Computed values

| Crystal | Symmetry | System | experiment | Theory | Remark | Result |
|---|---|---|---|---|---|---|
| brookite titanium(IV) oxide | - | - | TiO2 (anatase, I41/amd): hole mass 0.8 m_e | GFN1-xTB (tight binding) | - | hole mass (harmonic mean over directions) 3.042 m_e |
| trigonal Co₇CuNi₂ | #156 | - | - | PBEsol | - | volume 10.5 Å³/atom |
| trigonal Ga₃B₃As₄Sb₂ | #156 | - | - | LDA | doubtful: it includes the strain energy of another functional's geometry | formation energy 0.15 eV/atom |
| orthorhombic CsMg₃ZnPAs₂ | #25 | (010) in-plane biaxial strain of -1.5% | - | PBEsol | - | hole mass (harmonic mean over directions) 0.368 m_e; median energy of the optical transitions 3.824 eV; energy relative to the unstrained cell 2.843 meV/atom; mean in-plane stress, positive in tension -1.215 GPa |
| tetragonal Ta₅Cr₄ | #139 | (110) in-plane biaxial strain of -3% | - | r2SCAN | - | density of states within about 0.2 eV of the Fermi level 0.750 states/eV per atom; mean in-plane stress, positive in tension -10.81 GPa |
| CaReF6 | R-3m | - | - | PBEsol | - | formation energy -2.64 eV/atom |
| Mg2La2Sb2O | I4/mmm | - | - | MACE-MPA-0 (machine-learned potential) | without LO-TO splitting | highest zone-center phonon 260 cm-1 |
| rhombohedral MnNi₆ | #166 | - | - | r2SCAN | - | magnetic moment 1.13 μB/atom |